Simulation summary

Crystal & Symmetry & System & Theory & Remark & Result \\
\hline
MnPd$_{4}$ (001) & I4/m & 3.9 Å film & vdW-DF-C09 & not the ground state & electronic density of states near the Fermi level (within about 0.2 eV) 1.033 states/eV per atom; spin polarisation near the Fermi level 23.01 %; highest spin moment of any atom 4.259 μB \\
Mn$_{2}$Fe$_{5}$Co & I4mm & - & DFT (r2SCAN) & - & electronic density of states near the Fermi level (within about 0.2 eV) 0.831 states/eV per atom; spin polarisation near the Fermi level -69.04 %; highest spin moment of any atom 3.431 μB \\
Pd$_{6}$SnSb$_{2}$ & P$\bar{6}$2m & - & DFT-PBEsol & - & electronic density of states near the Fermi level (within about 0.2 eV) 0.350 states/eV per atom \\
TiPt$_{2}$ & - & (010)-cut slab, about 8 Å thick, with Ag for the outermost Pt & hybrid DFT (HSE06) & - & electronic density of states near the Fermi level (within about 0.2 eV) 0.397 states/eV per atom; spin polarisation near the Fermi level 12.70 %; highest spin moment of any atom 1.068 μB \\
Ca$_{2}$NiC$_{2}$ & P$\bar{3}$m1 & - & MVS & - & electronic density of states near the Fermi level (within about 0.2 eV) 0.480 states/eV per atom \\
Ir$_{2}$Pt & - & (010)-cut slab, about 12 Å thick, with Rh for the outermost Ir & HSEsol & - & electronic density of states near the Fermi level (within about 0.2 eV) 0.781 states/eV per atom \\
Hf$_{2}$ZrNbN$_{3}$ (11$\bar{2}$0) & R3m & 6.3 Å film & DFT (LDA) & - & electronic density of states near the Fermi level (within about 0.2 eV) 0.611 states/eV per atom \\
Ti$_{4}$Mo$_{3}$ (110) & C2/m & 8.0 Å film & hybrid DFT (HSE06) & - & electronic density of states near the Fermi level (within about 0.2 eV) 0.779 states/eV per atom \\